Computed values

r2SCAN meta-GGA predicts that an O atom (bonded to 1 In and 3 Zn; 3.10 Å from the defect) at an O vacancy holding two H (charge 0; as two H on metals; the missing O was bonded to 1 In and 2 Zn; nearest metals Zn at 2.0 Å, In at 2.0 Å, Zn at 2.3 Å, In at 3.2 Å and Ga at 3.5 Å) in amorphous indium gallium zinc oxide with an atomic ratio of In:Ga:Zn = 3:1:2 (remark: such values missed their lab check; a learned potential made the glass) has a ¹⁷O quadrupolar coupling constant C_Q of 2.37 MHz and an EFG tensor asymmetry of 0.79.
CCSD(T)//ωB97X-D3(BJ) gives the gas-phase ion-pair formation e⁻ + Pt(CO)2(CNMe) → Pt(CO)2⁺ + CNMe⁻ (as loosely held pieces) + e⁻ (CNMe: methyl isocyanide) (remark: not checked against measurements) a thermochemical threshold at 0 K of 10.31 eV.
r2SCAN meta-GGA gives an ordered alloy with Pb on 1 of 16 W sites in W (Im-3m) (neutral W15Pb cell of symmetry Pm-3m) an average lattice parameter a referred to the host unit cell of 3.191 Å.
rev-vdW-DF2 predicts that the band of the free S-H stretch of hydrogen-bonded SH2 bonded to Zn (one mode per cell) at the reacting site after the step S-H* + HfCl4 → S-HfCl3* + HCl on zincblende ZnS(110) surface with one H2S adsorbed per surface Zn atom and 1/3 of the molecules dissociated to SH + H (1.2 nm² cell) (remark: the product may have lower forms) has a harmonic wavenumber of 2512 cm-1.
r2SCAN meta-GGA predicts that the defect pair of silicon and off-center chlorine, each replacing one ruthenium atom, in elemental ruthenium (Ru) (#194) (96-site supercell, 3.70 Å apart, on lattice sites 4.27 Å apart, sharing 3 host neighbours, Cl beside 3 Ru) (remark: this method missed its lab check on indium's pairs in Cu and Ag; may include binding to the vacancy beside Cl; the interaction reaches far, so further shells and periodic images may matter) has a binding energy (positive for attraction) of -0.131 eV.
HISS predicts that Ga on Si's site next to vanadium (V, which isn't a vacancy) on Si's site in 4H-SiC (P63mc) (on the hexagonal site of Si and the quasi-cubic site of Si, net spin 0 μB at charge 0 and 1 μB at charge -1) (remark: such values missed their lab check) has a Franck–Condon energy EFC in final charge state 0, from the ground-state geometry of initial charge state -1 of 0.39 eV, a Huang-Rhys parameter for charge state 0, from the relaxed geometry of charge state -1 of 4.6, an effective phonon energy at charge 0, 0/-1 configuration coordinate of 79 meV, a Franck–Condon energy EFC in final charge state -1, from the ground-state geometry of initial charge state 0 of 0.40 eV, a Huang-Rhys parameter for charge state -1, from the relaxed geometry of charge state 0 of 4.8 and an effective phonon energy at charge -1, 0/-1 configuration coordinate of 78 meV.
RPBE on r2SCAN geometries gives vacancy-mediated migration of iron in hexagonal TaN (P-62m) (on Ta's site, paired with a vacancy of Ta) (remark: not checked against measurements; may not be converged with the cell's size) a binding energy of the solute–vacancy pair (positive values mean binding) of -0.22 eV.
r2SCAN meta-GGA gives an excess Zr atom in non-crystalline Si3N4 (charge 0, mean over cells) (remark: a learned potential made the glass; the guest binds to a flaw of the glass in some cells) a Bader charge on the zirconium (Zr) atom before migration of 2.11 e, a net spin moment at the start of migration of 0.0 Bohr magnetons, a first-neighbor distance of Zr at the starting point of the migration path of 2.12 Å and an E_strain(IS) of the amorphous host, migration of 8.25 eV.